the gas-phase reaction W(nPr)Cl5 → WCl5 + nPr was studied in a collision-limit estimate on ωB97M-V//PBE0-D3(BJ) (remark: not checked against measurements; spin-orbit coupling is treated only roughly; at the collision or kT/h limit), where its upper-limit estimate of log10(k∞ / s⁻¹) at T = 400 °C equals 13.1. Within DFT (LDA), perovskite-structured GdScO₃ ((001) film at +3% biaxial strain, space group Cc, pseudocubic axes a ≤ b, single domain at 0 K and fixed strain) (remark: not checked against measurements) is found to have a lowest principal static dielectric constant of 17.6, an intermediate principal static dielectric constant of 19.2 and a largest eigenvalue of the static dielectric tensor of 20.9.